Calculations on the (100) surface of KAgTe (P4/nmm) (14.2 Å film) with GGA-PBEsol yield a surface energy of 0.29 J/m². Calculations on the (11-20) surface of ScH2Cl (P6/mmm) (3.6 Å film) with PET-OMat-S (machine-learned potential) yield a surface energy of 0.36 J/m². Calculations on the (11-20) surface of CdZnTe2 (R3m) (6.8 Å film) with GGA-PBE yield a surface energy of 0.22 J/m². Calculations on the (100) face of tetragonal VTaO4 (I-4m2, no. 119) (t_film = 5.8 Å) with SevenNet-l3i5 (machine-learned potential) yield a surface energy of 0.93 J/m². With MEAM (force field), we obtain for the (010) surface of PtCu5 (Cmmm) (21.5 Å film) a surface energy of 1.27 J/m². Calculations on the (110) face of chalcopyrite CuInS2 (I-42d, no. 122) (t_film = 5.8 Å) with PET-OMAD-S (machine-learned potential) yield a surface energy of 0.45 J/m². Calculations on the (110) surface of YScInN3 (I4mm) (4.7 Å film) with PET-MAD-S 1.6 (machine-learned potential) yield a surface energy of 1.04 J/m². With MACE-MPA-0 (machine-learned potential), we obtain for the (11-20) surface of In2GaAlSb4 (P3m1) (11.2 Å film) a surface energy of 0.38 J/m². Calculations on the (010) face of orthorhombic Ta2O5 (Pmmn, no. 59) (t_film = 13.1 Å) with revPBE (remark: doubtful: it includes the strain energy of another functional's geometry) yield a surface energy of 0.51 J/m². Calculations on the (110) surface of TiMoN (I41md) (5.9 Å film) with GGA-PBEsol yield a surface energy of 2.94 J/m². Calculations on the (110) face of tetragonal Zn2GeO4 (I-42d, no. 122) (t_film = 10.1 Å) with GGA-PBE (remark: doubtful: it includes the strain energy of another functional's geometry) yield a surface energy of 0.85 J/m². With GGA-PBEsol, we obtain for the (11-20) surface of B2NP (R3m) (13.0 Å film) a surface energy of 0.54 J/m². With MACE-MPA-0 (machine-learned potential), we obtain for the (100) surface of LaLuO3 (P21/m) (11.9 Å film) a surface energy of 0.63 J/m². With PET-OMAD-S+D3(BJ) (machine-learned potential), we obtain for the (100) face of orthorhombic Al3PSb2 (Imm2, no. 44) (t_film = 10.5 Å) a surface energy of 0.93 J/m². With r²SCAN, we obtain for the (110) face of cubic Ba2YNbO6 (Fm-3m, no. 225) (t_film = 9.0 Å) a surface energy of 1.43 J/m². With GGA-PBEsol, we obtain for the (10-10) face of trigonal Fe3Co3NiPd2 (P31m, no. 157) (t_film = 15.4 Å) (remark: doubtful) a surface energy of 2.20 J/m².